Se4SnTi (P2/m), -3% isotropic strain within the (100) plane by r2SCAN+D3(BJ) => maximum distance from Sn to its first-shell neighbors 2.694 Å, out-of-plane strain ε_⊥ for the (100) orientation 3.660 %
ordered SnS1.25Se0.75 (Cm), -0.5% isotropic strain within the (001) plane by PBEsol => maximum distance from Sn to its first-shell neighbors 2.703 Å, out-of-plane strain ε_⊥ for the (001) orientation 0.220 %
ordered Sn0.4Si0.1Ge0.5 (Imm2), -1.5% isotropic strain within the (001) plane by r²SCAN => maximum distance from Sn to its first-shell neighbors 2.767 Å, out-of-plane strain ε_⊥ for the (001) orientation 1.217 %
SnSi3Ge4 (Pmm2), -4.5% biaxial strain in the (001) plane by r²SCAN => maximum distance from Sn to its first-shell neighbors 2.566 Å, out-of-plane strain ε_⊥ for the (001) orientation 3.353 %
La2PbS6Sn (P21/c), uniaxially strained by -2.4% along [100] by PBEsol => maximum distance from Sn to its first-shell neighbors 2.793 Å, mean ε_trans 0.811 %
Ge3S2Sn2Te3 (Cm), uniaxially strained by -0.8% along [010] by r²SCAN => maximum distance from Sn to its first-shell neighbors 3.351 Å, mean ε_trans 0.338 %
GeSi4Sn (Imm2), -2.25% isotropic strain within the (001) plane by PBEsol => maximum distance from Sn to its first-shell neighbors 2.533 Å, out-of-plane strain ε_⊥ for the (001) orientation 1.830 %
Sn2GePb5 (Pmm2), +3% biaxial strain in the (001) plane by PBEsol => maximum distance from Sn to its first-shell neighbors 2.950 Å, out-of-plane strain ε_⊥ for the (001) orientation -3.911 %
β-SnF2 (P212121) by rev-vdW-DF2 => maximum distance from Sn to its first-shell neighbors 2.375 Å
PbSnTe2 (Pmma), +0.5% biaxial strain in the (001) plane by r²SCAN => maximum distance from Sn to its first-shell neighbors 3.235 Å, out-of-plane strain ε_⊥ for the (001) orientation -0.559 %
Pb2S3Se3Sn4 (P2/m), -1.6% isotropic strain within the (001) plane by PBEsol => maximum distance from Sn to its first-shell neighbors 2.922 Å, out-of-plane strain ε_⊥ for the (001) orientation 1.730 %
ordered SnS0.5Se0.5 (Pmm2), -2% isotropic strain within the (001) plane by PBE => maximum distance from Sn to its first-shell neighbors 3.254 Å, out-of-plane strain ε_⊥ for the (001) orientation 1.842 %
Ga8GeO16Sn (P-1) by r²SCAN => maximum distance from Sn to its first-shell neighbors 2.086 Å
Ag3Cu3Sn2 (Pmm2) by r²SCAN => maximum distance from Sn to its first-shell neighbors 3.043 Å
AgCa2Sn (Amm2) by PBEsol => maximum distance from Sn to its first-shell neighbors 3.263 Å
ordered Sn0.375Ge0.625 (Pm), +0.5% isotropic strain within the (001) plane by r²SCAN => maximum distance from Sn to its first-shell neighbors 2.744 Å, out-of-plane strain ε_⊥ for the (001) orientation -0.245 %
Pb4SnTe5 (C2/m), +1% isotropic strain within the (100) plane by PBEsol => maximum distance from Sn to its first-shell neighbors 3.173 Å, out-of-plane strain ε_⊥ for the (100) orientation -0.900 %
C3GePb3Sn (Pmm2), uniaxially strained by -1.5% along [100] by r²SCAN => maximum distance from Sn to its first-shell neighbors 2.236 Å, mean ε_trans 0.410 %
ordered SnS1.5Se0.5 (Imm2), uniaxially strained by +2.4% along [100] by r²SCAN => maximum distance from Sn to its first-shell neighbors 2.708 Å, mean ε_trans -0.538 %
GeO8SiSn2 (Cmmm), uniaxially strained by +0.75% along [010] by PBEsol => maximum distance from Sn to its first-shell neighbors 2.096 Å, mean ε_trans -0.060 %
Zn4SnGeSi2N8 (P1), -3% uniaxial strain along [100] by PBE => maximum distance from Sn to its first-shell neighbors 2.064 Å, mean ε_trans 0.698 %
Ga2O4Sn (Ama2) by PBEsol => maximum distance from Sn to its first-shell neighbors 2.252 Å
Cu4In3Sn (Pmm2), uniaxially strained by -2.4% along [001] by r²SCAN => maximum distance from Sn to its first-shell neighbors 2.811 Å, mean ε_trans 1.017 %
O6RuSnSr2 (C2/m), uniaxially strained by -0.5% along [100] by PBEsol => maximum distance from Sn to its first-shell neighbors 2.066 Å, mean ε_trans 0.163 %